Simulation summary

compound & symmetry & system & theory & average surface energy of the two slab faces [J m⁻²] & isotropic part of the mean tensile surface stress [N/m] \\
\hline
tetragonal MnRuSi$_2$Y & I-4m2, No. 119 & (103) surface, outermost layer Mn, subsurface Si and, on the other side, outermost layer Ru, subsurface Si & DFT (r2SCAN) & 1.79 & 0.7 \\
D023 HfAl3 & I4/mmm & (101) surface, ending in half a plane of Al over Al, Al, Al and Hf and, on the other side, ending in half a plane of Al over Al and Hf & DFT (r2SCAN) & 1.84 & 2.0 \\
orthorhombic cesium calcium iodide & - & (010) surface, outermost layer CsI, subsurface I and, on the other side, outermost layer I, subsurface Ca & r2SCAN+rVV10 & 0.24 & 0.3 \\
rhombohedral Ir$_3$S$_8$ & R-3, No. 148 & (01-12) surface, outermost layer half a layer of IrS$_2$, subsurface S & DFT (r2SCAN) & 0.99 & 0.7 \\
BiCu2O4 & I41/a & (110) surface, ending in O over Bi and, on the other side, ending in O over 2 Cu & DFT (r2SCAN) & 0.96 & 0.6 \\
hexagonal Fe$_6$Ge$_2$Si & P-62m, No. 189 & (0001) surface, outermost layer Fe$_3$Si, subsurface Fe$_3$Ge$_2$ and, on the other side, outermost layer Fe$_3$Ge$_2$, subsurface Fe$_3$Si & DFT (r2SCAN) & 1.88 & -0.1 \\
Ag2ZnSnTe3S & Cm & (001) surface, ending in half a plane of Ag over 2 Te and, on the other side, ending in half a plane of Ag over Te & r2SCAN+rVV10 & 0.40 & -0.1 \\
V7O13 & P-1 & (001) surface, ending in O over O and 2 V and, on the other side, ending in O over V2O, O and O & DFT (r2SCAN) & 1.17 & 0.0 \\